First-principles data

| formula | space group | theory | remark | mixing energy relative to Sb and Ge in the R3̄m structure [meV atom⁻¹] |
|---|---|---|---|---|
| Ge7Sb | R3m | HSEsol | doubtful: the cell and its end members may not have kept one structure | 53.68 |